DFT results

compound	system	theory	remark	result
(101) face of alpha-cristobalite SiO$_2$ carrying 4.9 hydroxyls per square nanometre as single silanols	O atom (in C8H21HfO4; bonded to C and Hf; one of 3 alike) of reacted Hf(OEt)4 (turned into C8H21HfO4 (with H from the slab, on O)), at a coverage of 0.61/nm²	HSE06 ΔSCF on r2SCAN+rVV10 geometries	its lab check passed, but had no case like this; other products may be lower	O 1s core ionization energy (relative to the vacuum level of the surface with no adsorbate, calibrated using one experimental peak) 536.14 eV; O 1s CLS relative to the substrate component -1.81 eV
bare m-ZrO$_2$(001) surface	-	HSE06 ΔSCF on r2SCAN+rVV10 geometries	its lab check passed, but had no case like this; the surface is metastable, as it has a lower form	interior O 1s XPS peak position (ca. 5 Å deep) on a vacuum-referenced binding-energy scale calibrated with one measured line 535.68 eV
pristine anatase TiO$_2$(101)	surface O atom (bonded to Ti, and to Mo of the adsorbate; 0.3 Å above the adsorbate-free surface's top heavy atom) beside reacted MoF6 (split into F5Mo (on O and Ti) and F (on Ti)), at a coverage of 0.86/nm²	PBEsol ΔSCF on r2SCAN+rVV10 geometries	its lab check passed, but had no case like this; other products may be lower; less sure, as electrons probably drifted into a level that the hole pulls down	O 1s core ionization energy (relative to the vacuum level of the surface with no adsorbate, calibrated using one experimental peak) 537.35 eV; O 1s CLS relative to the substrate component 1.68 eV
pristine GaAs (110) facet	O atom (bonded to C, and to Ga of the surface; accepting an H bond from O) of intact adsorbed acetylacetone (enol), at a coverage of 0.74/nm²	HSE06 ΔSCF on r2SCAN+rVV10 geometries	its lab check passed, but had no case like this; less sure, as electrons probably drifted into a level that the hole pulls down	O 1s core ionization energy (relative to the vacuum level of the surface with no adsorbate, calibrated using one experimental peak) 537.47 eV
Cl-terminated Si(100)-(2×1) (one Cl per dimer atom)	O atom (in C2HF3O2; bonded to C, and to Si of the surface) of reacted CF3COOH (inserted into a surface Si-Si bond), at a coverage of 0.85/nm²	HSE06 ΔSCF on r2SCAN+rVV10 geometries	other products may be lower	O 1s core ionization energy (relative to the vacuum level of the surface with no adsorbate, calibrated using one experimental peak) 537.65 eV
F-terminated monoclinic HfO$_2$(001) (7.6 bridging F/nm²)	O atom (bonded to Mo) of intact adsorbed MoO2Cl2, at a coverage of 0.95/nm²	HSE06 ΔSCF on r2SCAN+rVV10 geometries	its lab check passed, but had no case like this; one of several forms of this termination; the surface is metastable, as it has a lower form; partly dissociated, with a bond stretched by over 18%	O 1s core ionization energy (relative to the vacuum level of the surface with no adsorbate, calibrated using one experimental peak) 537.53 eV; O 1s CLS relative to the substrate component 1.05 eV
GeO2 on Ge(111)	mean line of the regular O atoms inside the amorphous GeO2 in a stack	PBEsol ΔSCF on HSE06 geometries	one small model of the interface	depth of the O 1s core level below the Ge valence band maximum, calibrated using one measured XPS peak 531.78 eV
hydroxylated α-Al2O3(0001), with 15.3 bridging OH per nm²	surface O atom (bonded to H and Al, and to Mo of the adsorbate; donating 2 H bonds to O; 0.7 Å above the adsorbate-free surface's top heavy atom) beside intact adsorbed MoOCl4, coverage 0.73 per nm²	HSE06 ΔSCF on r2SCAN+rVV10 geometries	its lab check passed, but had no case like this; a bond of the surface opens; less sure, as electrons probably drifted into a level that the hole pulls down	O 1s core ionization energy (relative to the vacuum level of the surface with no adsorbate, calibrated using one experimental peak) 535.98 eV; O 1s CLS relative to the substrate component 1.82 eV